intermetallic ZrCoPt$_2$, (100)-oriented slab, ~8 Å slab cut parallel to {110} of the tetragonal parent structure, with Fe occupying the outermost Co sites; PBEsol; density of states within about 0.2 eV of the Fermi level 0.933 states/eV per atom; spin polarisation near the Fermi level -43.11 %; largest spin moment on one atom 3.153 μB
intermetallic HfTiPdCu (P4mm); MGGAC; density of states within about 0.2 eV of the Fermi level 0.522 states/eV per atom
calcium nickel antimonide CaNiSb$_2$ (P4/nmm), (100) facet, d$_{slab}$ = 8.6 Å; LDA (remark: doubtful); density of states within about 0.2 eV of the Fermi level 0.410 states/eV per atom
ZrNbRuC (P-6m2), (11-20) surface, 7.8 Å film; HSE12s; density of states within about 0.2 eV of the Fermi level 0.348 states/eV per atom
intermetallic Pt$_8$Ni (100) (I4/mmm), d$_{slab}$ = 8.2 Å; r2SCAN; density of states within about 0.2 eV of the Fermi level 1.331 states/eV per atom; spin polarisation near the Fermi level -24.77 %; largest spin moment on one atom 1.177 μB
lanthanum silver aluminum germanide La$_3$AgAl$_3$Ge$_2$ (P$\bar{6}$2m), (10$\bar{1}$0) facet, d$_{slab}$ = 18.9 Å; HSE06; density of states within about 0.2 eV of the Fermi level 0.351 states/eV per atom
intermetallic Zr$_2$Rh$_2$Au (100) (P4/mbm), d$_{slab}$ = 7.3 Å; HISS (remark: doubtful: the cells may differ in a second way, such as a distortion that only some of them made, so their differences needn't come from the stated change); density of states within about 0.2 eV of the Fermi level 0.556 states/eV per atom
intermetallic Mg$_6$Ir$_2$Rh, (0001)-oriented slab, slab thickness of about 8 Å, indexed in the ordered cell, Mg atoms nearest the surface replaced with Hg; BLYP; density of states within about 0.2 eV of the Fermi level 0.449 states/eV per atom